DFT results

tetragonal Sc2RhPt in P4/mmm was studied in DFT (r2SCAN), where its colour CIELAB (L*) equals 73, its colour CIELAB (a*) equals 10, its colour CIELAB (b*) equals 25 and its colour CIELAB (C*) equals 27.
Within DFT (r2SCAN), hexagonal Ti3N2S in P63/mmc is found to have a unscreened plasma energy of free electrons of 3.04 eV, a least unscreened plasma energy over polarisations of 2.86 eV, a lowest plasmon of 13.08 eV, a plasmonic quality −ε1/ε2 at 633 nm of 1.4, a sunlight absorbed by an opaque piece of 29 % and a daylight through a 10 nm film of 37 %.
Within DFT (r2SCAN), tetragonal Fr4Ag3F10 in I4/mmm is found to have a formation energy of -2.1 eV per atom.
monoclinic RbReO3S in P21/c was studied in r2SCAN shifted to the HSE06 gap, where its refractive index at long wavelengths equals 1.96, its electronic permittivity equals 3.84, its refractive index at 589 nm equals 2.04, its birefringence at long wavelengths equals 0.229, its birefringence at 589 nm equals 0.297 and its Abbe number equals 15.
monoclinic Ba2Ag2SeS2 in C2/m was studied in r2SCAN+rVV10, where its formation energy equals -1.4 eV per atom.
Within DFT (r2SCAN), orthorhombic Y6SiS4 in Cmcm is found to have a formation energy of -1.8 eV per atom.
Ir4PdB4 in P-1 was studied in DFT (r2SCAN), where its bulk modulus equals 223 GPa.
BaSrPH in Amm2 was studied in r2SCAN+SOC, where its valence spin splitting equals 0.00 meV, its valence spin splitting coefficient α equals 0.05 eV Å and its conduction spin splitting equals 0.00 meV.
Within DFT (r2SCAN), monoclinic Eu3Ga2 in C2/c is found to have an elastic constant (C46) of 1.1 GPa.
Within DFT (r2SCAN), BaIr2PdGa4 in R-3m is found to have a unscreened plasma energy of free electrons of 4.57 eV, a least unscreened plasma energy over polarisations of 1.86 eV, a lowest plasmon of 12.76 eV, a plasmonic quality −ε1/ε2 at 633 nm of 0.31, a sunlight absorbed by an opaque piece of 41 % and a daylight through a 10 nm film of 32 %.
tetragonal AuInS2 in I-42m was studied in r2SCAN+rVV10, where its calculated least direct gap with spin-orbit coupling equals 2.56 eV.
trigonal NaAgCdS2 in P3m1 was studied in hybrid DFT (HSE06), where its calculated least direct gap equals 0.94 eV and its calculated band gap with spin-orbit coupling equals 0.88 eV.
orthorhombic Sc2AlGe2 in Immm was studied in DFT (r2SCAN), where its volume equals 18 Å³ per atom.
SrMgTe2 in Pnma was studied in r2SCAN+rVV10, where its electrons per atom (filled shells, Te 5s) equals 1.8, its band centre from the valence band top (filled shells, Te 5s) equals -10.10 eV, its electrons per atom (filled shells, Te 5p) equals 5.4 and its band centre from the valence band top (filled shells, Te 5p) equals -1.61 eV.
orthorhombic Ca3Ag7Ge4 in Imm2 was studied in DFT (r2SCAN), where its resistivity times mean free path along worst axis equals 47.2 ×10⁻¹⁶ Ω m².
Within r2SCAN+U, rhombohedral PbMn2SnO6 in R3 is found to have a Curie temperature of 214 K, a mean field temperature of 324 K, a Curie Weiss temperature of 290 K, a magnon bandwidth of 92 meV, a spin wave stiffness of 92 meV Å² and an exchange stiffness of 2.4 pJ/m.
cubic ordered In0.875Al0.125Sb in F-43m was studied in r2SCAN+rVV10, where its formation energy equals -0.2 eV per atom.
Within DFT (r2SCAN), orthorhombic ZrPd5 in Cmmm is found to have a permittivity at 633 nm (ε1) of 9.5 and a permittivity at 633 nm (ε2) of 26.
Within DFT (r2SCAN), orthorhombic La2Ag3Al5 in Ibam is found to have an absorption of a small sphere in water (400 to 700 nm) of 17 μm²/μm³ and an absorption of a small sphere in water (700 to 1350 nm) of 7.4 μm²/μm³.
Within DFT (r2SCAN), tetragonal Pd5InP in P4/mmm (remark: metallic, and in good metals electrons carry most of the heat) is found to have an electronic thermal conductivity by Wiedemann Franz at 300 K of 58 W/(m K), a bulk over shear modulus of 2.86, a longitudinal sound speed of 4.92 km/s, a transverse sound speed of 2.40 km/s, a mean sound speed of 2.70 km/s, a Debye temperature of 322 K and a minimum lattice thermal conductivity of 0.87 W/(m K).
Within DFT (r2SCAN), orthorhombic LaSn in Cmcm is found to have a colour CIELAB (L*) of 72, a colour CIELAB (a*) of 2, a colour CIELAB (b*) of 0.00 and a colour CIELAB (C*) of 2.
Hf2NiGe2 in C2/m was studied in DFT (r2SCAN), where its elastic constant (C46) equals 3.1 GPa.
monoclinic Y6GaTe3Se2 in C2/m was studied in r2SCAN+rVV10, where its mean interband ε2 from 800 to 2500 nm equals 8.0.
Within DFT (r2SCAN), monoclinic La3PtIn in P21/m is found to have a mean Bader basin volume (La) of 27.2 Å³, a mean Bader basin volume (Pt) of 35.0 Å³ and a mean Bader basin volume (In) of 37.6 Å³.
monoclinic Ba3Ir2Si4 in C2/m was studied in DFT (r2SCAN), where its plasma frequency equals 2.69 eV, its rms Fermi velocity equals 3.11 ×10⁵ m/s, its resistivity times mean free path equals 23.1 ×10⁻¹⁶ Ω m², its lowest plasma frequency equals 1.67 eV, its highest plasma frequency equals 3.42 eV and its resistivity times mean free path along best axis equals 15.7 ×10⁻¹⁶ Ω m².
monoclinic BaGaN in C2/m was studied in hybrid DFT (HSE06), where its sizes of the largest moments within atomic spheres (N) equals 0.22 μB.
monoclinic Ti3V2N4 in C2/m was studied in DFT (r2SCAN), where its elastic constant (C46) equals -29.8 GPa.
orthorhombic Ga2Al in Cmmm was studied in DFT (r2SCAN), where its plasma frequency equals 11.51 eV, its rms Fermi velocity equals 15.4 ×10⁵ m/s, its resistivity times mean free path equals 6.01 ×10⁻¹⁶ Ω m², its lowest plasma frequency equals 11.32 eV, its highest plasma frequency equals 11.68 eV and its resistivity times mean free path along best axis equals 5.85 ×10⁻¹⁶ Ω m².
Within DFT (r2SCAN), rhombohedral SrAg2Al in R-3m is found to have a daylight through a 10 nm film of 53 %, a width of hyperbolic range of 0.21 eV and a mean interband ε2 from 800 to 2500 nm of 15.
Within DFT (r2SCAN), orthorhombic TlGd2Cu3S5 in Cmcm is found to have a field gradient Vzz (Tl) of 4.95 ×10²¹ V/m², a field gradient's asymmetry (Tl) of 0.18, a field gradient Vzz (Gd) of -6.05 ×10²¹ V/m², a field gradient's asymmetry (Gd) of 0.46, a quadrupole coupling size (Gd) of 186 MHz and a highest NQR line (Gd) of 96.1 MHz.
Within r2SCAN+U, cubic Hg2Ni2SF6 in Fd-3m is found to have a shear modulus of 29.5 GPa, a Young's modulus of 80.8 GPa, a Poisson ratio of 0.37, a density of 7.14 g/cm³, a hydrostatic bulk modulus of 104 GPa and a universal anisotropy index of 0.01.
Y5Pd2Au in I4/mcm was studied in DFT (r2SCAN), where its field gradient Vzz (Pd) equals -6.41 ×10²¹ V/m², its field gradient's asymmetry (Pd) equals 0.01, its quadrupole coupling size (Pd) equals 102 MHz and its highest NQR line (Pd) equals 30.7 MHz.